DFT results

PBEsol on HSE06 geometries run on alpha-Al₂O₃ (space group R3̄c), Ta substitutional on Al, charge +1, spin 1/2, about C1 symmetry, nucleus: Al with 6 O at 1.82 to 2.01 Å, 2.87 Å from the atom with the most spin (remark: the isotropic part lacks core polarization) finished: ²⁷Al isotropic hyperfine coupling constant = 20.9 MHz, ²⁷Al dipolar hyperfine coupling b (A∥ = a_iso + 2b) = 0.71 MHz
PBEsol on HSE06 geometries run on wurtzite AlN (space group P63mc), Ga on Al's site next to O on N's site, charge 0, spin 1/2, about Cs symmetry, nucleus: Al with 4 N at 1.87 to 1.90 Å, 6.27 Å from the atom with the most spin, mean of 2 alike (remark: this charge is never the stable one; rough, as it's sensitive to the k-mesh; the isotropic part lacks core polarization) finished: ²⁷Al isotropic hyperfine coupling constant = 11.9 MHz, ²⁷Al dipolar hyperfine coupling b (A∥ = a_iso + 2b) = -0.12 MHz